We ran DD-PBE0 on HSE06 geometries on the (W_Hf–N_O) defect complex in ZrHfO4 (#7) (polar orthorhombic phase, Hf and Zr in alternate (001) planes, charge -1, spin 1, on the O site with 2 Hf and 2 Zr at a mean 2.19 Å, about C1 symmetry, nucleus: N with 1 W at 2.05 Å, 2 Zr at 2.09 to 2.18 Å and 1 Hf at 2.19 Å, part of the defect, 2.05 Å from the atom with the most spin) and found that its isotropic ¹⁴N hfcc is -1.68 MHz, its ¹⁴N dipolar HFCC A_dip (A∥ = A_iso + 2A_dip) is -1.04 MHz, its ¹⁴N NQCC is 1.20 MHz and its spin-up minus spin-down electron count in the atom's Voronoi cell is 0.071 electrons.
When a surface Mo atom (bonded to H and 10 Mo, and to C of the adsorbate; level with the adsorbate-free surface's top heavy atom) beside intact adsorbed HCHO on Mo(110) (clean surface) (coverage 0.89 per nm²) is calculated with PBEsol ΔSCF on r2SCAN+rVV10 geometries, the Mo 3d5/2 binding energy (referenced to the Fermi level, calibrated to one measured line) is 227.72 eV and the Mo 3d5/2 CLS relative to the substrate component is -0.17 eV.